With an optimally tuned hybrid (PBE-based), we obtain for B1 Li1 O4 Si1 (I-4) an excess of the minimum direct energy gap over Eg as predicted by the optimally tuned hybrid of 0.52 eV, a tuned percentage of short-range HF exchange of 37.2 % and a ⟨r²⟩ − ⟨r⟩² of the Wannier function used for tuning of 1.58 Å². With DFT (r2SCAN), we obtain for Ba1 Bi1 F1 Hg1 (P4/nmm) a formation energy per atom of -1.82 eV/atom. Calculations on Cd1 Mg1 Se2 (P3m1) with HSEsol yield a formation energy per atom of -1.07 eV/atom. With DFT (PBE), we obtain for Be6 Ca1 (Pm-3m) a V/N of 16.8 Å^3/atom.